First-principles data

Ni8As2P [C2/m, monoclinic], biaxially strained by -1.6% in the (001) plane / HSE06 / density of states within about 0.4 eV of the Fermi level 0.313 states/eV per atom
SnAu6Sr2 [Fm-3m, cubic] / PET-MAD-S 1.6 (machine-learned potential) / energy of formation -0.6 eV/atom